DFT results

## gas-phase reaction SiH3(NHMe) → SiH2 + MeNH2
transition-state theory on PBE0-D3(BJ) results
remark: not checked against measurements; the saddle lies below the separated products
log10 of the first-order rate coefficient at the high-pressure limit, in s⁻¹, at 200 °C: -17.4
log10 of the first-order rate coefficient at the high-pressure limit, in s⁻¹, at 300 °C: -12.0
log10 of the first-order rate coefficient at the high-pressure limit, in s⁻¹, at 400 °C: -8.3

## non-crystalline InGaZnO4 formed by cooling at 3 kelvin per picosecond, Zn atom (bonded to 4 O; 3.04 Å from the defect) at interstitial H (charge -1; as H on metal; nearest metals In at 1.9 Å, In at 2.0 Å, Ga at 2.7 Å, Ga at 2.8 Å and Zn at 3.0 Å)
LAK on r2SCAN geometries results
remark: such values missed their lab check; a learned potential made the glass; usually not the lowest form at this charge
electric quadrupole interaction constant C_Q(⁶⁷Zn): -19.3 MHz

## hydrogen-terminated 4H-SiC(000-1) with a single C–H bond on every outermost C atom, O atom (in OH; bonded to H, and to C of the surface) of reacted atomic O (turned into OH (with H from the slab, on C)), coverage 1.02 × 10¹⁴ cm⁻²
PBEsol ΔSCF on r2SCAN+rVV10 geometries results
remark: other products may be lower
O 1s core-level binding energy (CLBE, from the surface's pre-adsorption vacuum level, aligned to one measured peak): 536.09 eV

## reaction Ni(CH3CH(CH2)NCHCHNCH(CH3)CH3)(iPr-dad)* → Ni(iPr-dad)* + CH3CH(CH2)NCHCHNCH(CH3)CH3* on Ni-terminated δ-Ni2Si(100) (axes b < a < c), iPr-dad: 1,4-diisopropyl-1,4-diazabutadiene
r2SCAN+rVV10//rev-vdW-DF2 results
remark: this method puts whole depositions too far uphill
ΔE_rxn (species adsorbed separately): -0.80 eV

## gas-phase dissociation SiCl(NHMe) → Si(NHMe) + Cl
CCSD(T)//ωB97X-D3(BJ) results
remark: not checked against measurements
energy required to break the bond at T = 0 K: 4.47 eV

## gas-phase ion-pair dissociation e⁻ + VBr3 → VBr2⁺ + Br⁻ + e⁻
PBE0-D3(BJ)//ωB97X-D3(BJ) results
remark: not checked against measurements
thermochemical threshold Eth(0 K): 8.43 eV

## In2O3 (amorphous), O atom (bonded to 3 In; 2.55 Å from the defect) at an O vacancy holding two H (charge +2; as one H on metal and a hydroxyl; the missing O was bonded to 4 In; nearest metals In at 1.9 Å, In at 2.2 Å, In at 2.3 Å, In at 2.5 Å and In at 3.7 Å)
r²SCAN results
remark: not checked against measurements; a learned potential made the glass; without the cell's charged background, about 0.2 eV higher per unit of positive charge; with the core hole its sign may differ
initial-state ΔBE(O 1s) vs. the O mean in the defect-free film: -0.11 eV
initial-state chemical shift of the O 1s XPS binding energy from the same atom's defect-free value: 0.18 eV

## Pca2₁ HfO2 with 6.25% Te on the cation sites, 0 GPa, Hf30Te2O64 quasirandom supercell, single configuration, single domain, 1-axis on the long axis, 3-axis on the polarization vector as defined from cubic fluorite
r2SCAN+rVV10 results
clamped-ion piezoelectric stress constant e33: 0.63 C/m2
e33 − e33^(0), with e33^(0) the clamped-ion term: -1.68 C/m2
clamped-ion elastic stiffness constant c33: 442 GPa

## adsorbed CHNH on Rh(111)
rev-vdW-DF2 results
d_min(C–Rh), adsorbate C to surface Rh: 1.98 Å
d_min(N–Rh), adsorbate N to surface Rh: 2.04 Å
C–H bond distance in the adsorbate: 1.10 Å
C–N bond distance in the adsorbate: 1.35 Å
N–H bond distance in the adsorbate: 1.03 Å

## hydroxylated α-Al2O3(0001) (15.3 bridging OH/nm²), N atom (bonded to 2 C and Zr; accepting an H bond from O; one of 4 alike) of intact adsorbed Zr(NEtMe)4, coverage 0.73 × 10¹⁴ cm⁻²
r2SCAN+rVV10 results
interatomic distance between bonded N and C atoms: 1.46 Å
interatomic distance between bonded N and Zr atoms: 2.13 Å
H···A contact length of the accepted hydrogen bond (D = O): 1.86 Å
z − z(top heavy atom of the adsorbate-free surface): 2.7 Å

## reaction CuCl(N2)(g) + e⁻ → CuCl⁺(g) + N2(g) + 2e⁻
PBE0-D3(BJ)//ωB97X-D3(BJ) results
remark: not checked against measurements
thermochemical threshold Eth(0 K): 11.05 eV

## Ru(0001) with 1.0 F/nm² on the terrace, etch step *RuO + *F → RuOF(g) (the Ru is an adatom, and takes F from the terrace), 1.01 nm² supercell
r2SCAN+rVV10 results
remark: not checked against measurements; the open-shell product is less sure
reaction energy with the separated products as the final state: 4.79 eV